Calculations on SiGeO4 (space group I-4) (3 + 3 superlattice) with HSE06 yield a hole effective mass (harmonic mean over directions) of 4.536 m_e.
With r²SCAN, we obtain for TaVCo$_{2}$Ni$_{2}$Si$_{6}$ (space group Pm) (superlattice, 2/2 stacking) a formation enthalpy of -0.43 eV/atom.
With r²SCAN, we obtain for TiNb$_{4}$In (space group Amm2) (remark: doubtful: it includes the strain energy of another functional's geometry) a formation enthalpy of 0.01 eV/atom.
With N12, we obtain for CuInSeS (space group P-4) (2 + 2 superlattice) a mean atomic volume of 22.5 Å^3/atom.